Calculated properties

Formula & Space group & System & Functional & Remark & Result \\
\hline
(Na, F) co-substituted perovskite SrZrO3 (1 Na on Sr sites and 1 F on O sites per 8 formula units) & - & cell relaxed to zero stress, most favorable configuration found, in space group Pm, pseudocubic coordinate system with a ≤ b ≤ c & DFT-PBEsol & not checked against measurements; the cell is polar, so this may be a frozen ferroelectric's response; includes local shifts around the defects & ionic polarization from formal charges 3.2 μC/cm² \\
product complex of the gas-phase protolysis Ir(CH2CHCHCH2)Cp + CH3OH → Ir(CH2CHCHCH2)(CH3O) + CpH & - & total electron spin 0 & ωB97X-D3(BJ) & - & entropy at 298 K and 1 bar relative to the separated reactants -160.3 J/(mol K); total Hirshfeld charge on the first reactant's atoms 0.17 e \\
a-InGaZnO (In:Ga:Zn = 5:1:6) & - & O atom (bonded to 1 In, 1 Ga and 1 Zn; 2.76 Å from the defect) at an O vacancy holding two H (charge 0; as two H on metals; the missing O was bonded to 4 Zn; nearest metals Zn at 1.9 Å, Zn at 1.9 Å, Zn at 1.9 Å, Zn at 2.2 Å and Ga at 3.5 Å) & DFT-r2SCAN & such values missed their lab check; a learned potential made the glass & quadrupole coupling C_Q of ¹⁷O 4.10 MHz; field-gradient asymmetry η 0.40 \\
MgZn3Se4 & P-43m & B on Se's site, an ordered alloy & DFT-HSE06 & this charge state isn't settled & distance from the B atom to its nearest neighbour, Se (charge +5) 1.96 Å; displacement of the B atom from the lattice site (charge +5) 3.02 Å; distance from the B atom to its nearest neighbour, Se (charge +3) 2.00 Å; displacement of the B atom from the lattice site (charge +3) 2.45 Å; distance from the B atom to its nearest neighbour, Zn (charge +2) 2.04 Å; displacement of the B atom from the lattice site (charge +2) 2.08 Å \\
Cl on O's site in amorphous In-Ga-Zn oxide (In:Ga:Zn = 3:1:1) & - & mean over sites & HISS + transition-state theory with r2SCAN prefactors & a learned potential made the glass; not checked against measurements; a lower hop is often missed; one hop doesn't show how mobile it is & log10 of the lowest-barrier hop's rate per second (charge +1, Cl moves to another place, at 100 °C) -11.4; log10 of the lowest-barrier hop's rate per second (charge +1, Cl moves to another place, at 250 °C) -4.4; log10 of the lowest-barrier hop's rate per second (charge +1, Cl moves to another place, at 400 °C) -0.6 \\
SiCl2I2* → SiClI2* + Cl* on the Ni/Si-terminated NiSi(010) surface (lattice parameters b < a < c) & - & - & rev-vdW-DF2 & this method missed its lab check; the path may rise further; only an estimate, as no saddle converged & activation barrier from the adsorbed reactant 0.17 eV; energy of the transition state relative to the gas-phase reactant -0.69 eV \\
pseudomorphic Mg overlayer on clean cubic TaN(100) & - & 1-ML overlayer & r2SCAN+rVV10 & depends on the slab's thickness, as the crystal is unstable; includes a change of the substrate itself; a soft, vacancy-free slab, unlike the real crystal & work function 2.90 eV; shortest distance from the first layer to substrate N 2.38 Å; Bader charge per atom of the first layer 1.27 e \\
O substituting for N at the Σ7 (21-30) twin boundary in WC-type TaN & - & solute on the N site 2.3 Å away from the interface plane, boundary area of 0.90 nm² per solute atom & DFT-r2SCAN & not checked against measurements & segregation energy from a substitutional site in bulk TaN (negative if bound) -0.82 eV \\